Calculated properties

formula  symmetry  theory  result
Fr2MnCl5  I4mm  HSE06  calculated band-gap energy 2.03 eV
Ba3Pt2Zn4  C2/m  r2SCAN  bulk modulus B 42 GPa
HfNbO4  I4_1md  r2SCAN  shear modulus 85.8 GPa; Young's modulus 229 GPa; Poisson's ratio (μ) 0.33; density 7.54 g/cm3; bulk modulus (K) 231 GPa; universal anisotropic index 1.6
RbTiBr3  P-1  r²SCAN+U+rVV10  splitting between the top valence band and the next same-spin band 0.00 eV